DFT results

r2SCAN on HSE06 geometries predicts that the Sn-La pair (Sn(Hf)–La(Hf)) in monoclinic HfO2 (charge 0, spin 1/2, about C1 symmetry, nucleus: Hf with 7 O at 2.00 to 2.34 Å, 2.17 Å from the atom with the most spin) has a spin-up minus spin-down electron count in the atom's Voronoi cell of -0.013 electrons.
r2SCAN on HSE06 geometries predicts that the F-S pair (F(i)–S(C)) in 4H-SiC (4H polytype, charge 0, spin 1/2, on the hexagonal site of C, about Cs symmetry, nucleus: Si with 4 C at 1.87 to 1.89 Å, 3.12 Å from the atom with the most spin, mean of 2 alike) (remark: probably depends on the cell's size) has a spin-up minus spin-down electron count in the atom's Voronoi cell of 0.016 electrons.